| Crystal | Space group | Case | Functional | Result |
|---|---|---|---|---|
| TaRu3C | Pm-3m | - | r2SCAN+rVV10 | ρ 12.72 g/cm³; energy relative to the most stable decomposition products 215 meV per atom; cohesive energy Ec 7.31 eV per atom; DOS at EF 0.64 per eV per atom |
| monoclinic CaO4V2 | P21 | - | r2SCAN+U | ρ 4.08 g/cm³; energy relative to the most stable decomposition products 26 meV per atom |
| CaNd3Sc4Te8 | R3m | - | r2SCAN | average volume per atom 29 A^3/atom |
| monoclinic La2O12Ta3Y | C2/c | - | HSEsol | ε(0) 19 |
| tetragonal ordered Hf0.5Ti2.5Te | P-4m2 | - | r2SCAN+rVV10 | ρ 7.75 g/cm³; energy relative to the most stable decomposition products 107 meV per atom; cohesive energy Ec 4.87 eV per atom; DOS at EF 1.19 per eV per atom |
| cubic N2Pt | Pa-3 | - | r2SCAN | r2SCAN phonon thermal conductivity in the a direction at 300 K from Boltzmann transport theory 275.94 W/(m K); b-axis lattice thermal conductivity at 300 K from the Boltzmann transport equation with r2SCAN 275.94 W/(m K); lattice thermal conductivity along the c axis at 300 K (BTE, r2SCAN) 275.94 W/(m K); κ-weighted median phonon MFP (r2SCAN, BTE, 300 K) 629.0 nm; κL (avg., isotopically pure, 300 K, r2SCAN-BTE) 300.54 W/(m K); proportion of heat-carrying phonon scattering due to four-phonon interactions in an r2SCAN BTE calculation at 300 K 2.2 % |
| BaSe2 | C2/c | temperature: 600, bands: hse06, doping: 19 | r2SCAN's bands fitted to HSE06's (with spin-orbit coupling) | bandgap of the input band structure (HSE06 with spin-orbit coupling, negative if the bands overlap) 1.56 eV |
| AlTi4Si2N8 | R-3m | - | r2SCAN | average volume per atom 10 A^3/atom |
| triclinic GeRuS4Sn2 | P1 | - | r2SCAN | B0 63 GPa |
| tetragonal AgAl2LiTe4(101) slab | I-4 | - | r2SCAN+rVV10 | specific surface energy 0.5 J/m2 |
| orthorhombic PbS5Sn2 | Pnma | - | r2SCAN+rVV10 | shear modulus G 19 GPa; tensile modulus 44 GPa |
| cubic Au3Dy3Sb4 | I-43d | - | r2SCAN | shear modulus G 44 GPa; tensile modulus 113 GPa |